When RbCdSb [P-6m2] is calculated with r2SCAN+rVV10, from the elastic constants, the polycrystalline longitudinal sound velocity is 3.11 km/s, the polycrystalline shear wave velocity v$_{s}$ is 1.82 km/s and the Debye characteristic temperature from elastic data is 173 K. When Sr$_{2}$HfS$_{4}$ [I4/mmm] is calculated with hybrid DFT (HSE06), the calculated E$_{g}$^dir is 1.66 eV. When Mn2Ni3Sb2 [Pn-3m] is calculated with DFT (r2SCAN), the E$_{f}$ is -0.21 eV/atom. We ran DFT (r2SCAN) on VNiB [Pnma] and found that its density is 7.09 g/cm3, its signed distance to the hull of all other phases (positive above) is 36 meV/atom, its atomisation energy per atom is 5.75 eV/atom and its electronic density of states at the Fermi level N(E$_{F}$) is 0.19 per eV per atom. We ran DFT (r2SCAN) on KTa(BO$_{3}$)$_{2}$ [R$\bar{3}$] and found that its calculated VBM–CBM gap is 4.00 eV. When Zn$_{3}$NiO$_{4}$ [Pm$\bar{3}$m] is calculated with r2SCAN+U, the E$_{f}$ is -1.51 eV/atom. We ran DFT (r2SCAN) on ThCr2Si2-type BaPd$_{2}$As$_{2}$ [I4/mmm] and found that its E$_{f}$ is -0.83 eV/atom. We ran PBEsol+DMFT at 600 K on LiCaCrF$_{6}$ [P$\bar{3}$1c] (double counting: following, kelvin: 600) and found that its mean long-time local moment on chromium in dynamical mean-field theory is 2.9 Bohr magnetons. We ran r2SCAN+U on La$_{2}$MnGeO$_{6}$ [R$\bar{3}$] and found that its V/N is 12.3 Å³/atom. When Sb$_{2}$O$_{3}$ [P4$_{2}$/nmc] is calculated with DFT-PBE, the density is 5.39 g/cm3, the signed distance to the hull of all other phases (positive above) is 43 meV/atom and the atomisation energy per atom is 4.19 eV/atom. In experiments on Sb2O3 (orthorhombic, Pccn), the density is 5.7 g/cm³ (approximate). In experiments on Sb2O3 (phase not stated), the cohesive energy is 4.14 eV per atom (heats of formation). We ran r2SCAN+U on Na2Mn2As2O7(AsO4) [P1] (remark: the magnetic order is undecided) and found that its largest local moment is 4.11 Bohr magnetons, its saturation magnetisation μ_0M_s is 0.43 T and its energy gain of the FM state over the most stable alternative spin configuration is 0.0 meV per magnetic atom. We ran PBEsol+DMFT at 600 K with a fixed double counting on filled skutterudite BaFe$_{4}$Sb$_{12}$ and found that its magnetic-ion contribution to the states at the poorer edge of the DMFT gap (0 if there is no gap or a wide band sets it) is 0.0 %.